| Compound | Space group | Method | L* value | CIE 1976 a* coordinate | CIELAB b* | C* (CIELAB color) |
|---|---|---|---|---|---|---|
| monoclinic TaNbSi4 | C2/m, No. 12 | r2SCAN | 75 | 1 | 2 | 2 |